Simulation summary

compound & space group & case & method & result & experimental value \\
\hline
1T-PtS$_{2}$ & - & strained +1.12% in shear between [1-100] and [0001] & M05-2X & calculated smallest direct gap 3.773 eV & - \\
orthorhombic Au$_{2}$GeSiS$_{4}$ & Fmm2 & with the lattice vectors of Ag$_{2}$GeSiS$_{4}$ & HISS+SOC & calculated smallest direct gap 2.247 eV & - \\
In3AlAs2Sb2 & Pmm2 & +3% uniaxial strain along [010] & HSE06 & calculated smallest direct gap 0.245 eV & - \\
rhombohedral In$_{2}$Ga$_{2}$Al$_{3}$As$_{7}$ & R3m & - & HSE06 & calculated smallest direct gap 0.989 eV & - \\
trigonal BTe & P-3m1 & - & PBEsol+D3(BJ) & calculated smallest direct gap 2.178 eV & - \\
orthorhombic Cd$_{2}$Zn$_{3}$Se$_{4}$Te & Imm2 & - & r2SCAN & calculated smallest direct gap 1.038 eV & - \\
monoclinic Pb$_{6}$SSe$_{5}$ & C2/m & -0.5% (100) biaxial strain & TPSS & calculated smallest direct gap 0.389 eV & - \\
Y2PbSnO6 & R-3 & - & HSE06 & calculated smallest direct gap 4.453 eV & - \\
AlB3N4 & Pm & -1% uniaxial strain along [001] & HSE06 & calculated smallest direct gap 4.985 eV & - \\
ScInGa2N4 & Cm & - & HSE06 & calculated smallest direct gap 2.831 eV & - \\
triclinic SrAuF$_{5}$ & P-1 & - & rVV10 & calculated smallest direct gap 2.127 eV & - \\
BaSiO3 & P212121 & - & HSE06 & calculated smallest direct gap 6.501 eV & - \\
tetragonal ZnSc$_{2}$ZrN$_{4}$ & I-4 & - & GW (G0W0@HSE06) & calculated smallest direct gap 4.094 eV & - \\
rock-salt KF & - & +1.6% (111) biaxial strain & HSE06 & calculated smallest direct gap 7.967 eV; strain energy E$_{s}$ 1.322 meV atom⁻¹; mean in-plane stress σ$_{∥}$ (positive = tensile) 0.807 GPa & unstrained KF (Fm-3m): band gap 10.8 eV \\
KAsF4 & C2 & -0.75% biaxial strain in the (001) plane & HSE06 & calculated smallest direct gap 6.485 eV & - \\
rhombohedral Mg$_{2}$Cd$_{3}$S$_{5}$ & R3m & +1.5% (0001) biaxial strain & HSE06 & calculated smallest direct gap 2.678 eV & - \\